First-principles data

Task: estimate the r²SCAN result for a Zn atom (bonded to 5 O at 1.94 to 2.43 Å) in amorphous Ga-Zn mixed oxide with a molar Ga-to-Zn ratio of 1:2 (defect-free, quenched sample 6) (remark: such values missed their lab check; a learned potential made the glass).
Answer: quadrupole coupling C_Q of ⁶⁷Zn 15.4 MHz and field-gradient asymmetry η 0.87